Calculated properties

Q: What does r²SCAN+rVV10 give for CuHgZn (Imma, no. 74)?
A: The ρ_calc is 12.04 g/cm^3, the formation energy with respect to competing phases is 101 meV/atom, the atomisation energy per atom is 2.16 eV/atom and the density of states at the Fermi energy is 0.22 per eV per atom.

Q: What does r2SCAN give for Rb3Au2Br (I4/mmm, no. 139)?
A: The ρ_calc is 4.78 g/cm^3 and the formation energy with respect to competing phases is 53 meV/atom.

Task: estimate the r²SCAN+rVV10 result for ordered FeSe1.5S0.5 (P21, no. 4).
Answer: ρ_calc 6.78 g/cm^3, formation energy with respect to competing phases 20 meV/atom and atomisation energy per atom 3.88 eV/atom

Q: What does r2SCAN give for HfGe (Pnma)?
A: The ρ_calc is 11.51 g/cm^3, the formation energy with respect to competing phases is 2 meV/atom, the atomisation energy per atom is 5.85 eV/atom and the density of states at the Fermi energy is 0.17 per eV per atom.

Q: What does r2SCAN give for CuMgVO4(OH) (P212121)?
A: The ρ_calc is 3.98 g/cm^3, the formation energy with respect to competing phases is 43 meV/atom and the atomisation energy per atom is 4.98 eV/atom.

Q: What does r²SCAN+rVV10 give for ordered Hg0.5Zn0.5Br2 (R-3m, no. 166)?
A: The ρ_calc is 5.97 g/cm^3, the formation energy with respect to competing phases is 50 meV/atom and the atomisation energy per atom is 2.12 eV/atom.

Task: estimate the r2SCAN result for LiNi12O13 (R-3, no. 148).
Answer: ρ_calc 6.60 g/cm^3, formation energy with respect to competing phases 12 meV/atom, atomisation energy per atom 4.85 eV/atom and density of states at the Fermi energy 0.58 per eV per atom

Q: What does r²SCAN+rVV10 give for In3S4 (Fd-3m, no. 227)?
A: The ρ_calc is 4.72 g/cm^3, the formation energy with respect to competing phases is 72 meV/atom, the atomisation energy per atom is 3.57 eV/atom and the density of states at the Fermi energy is 0.31 per eV per atom.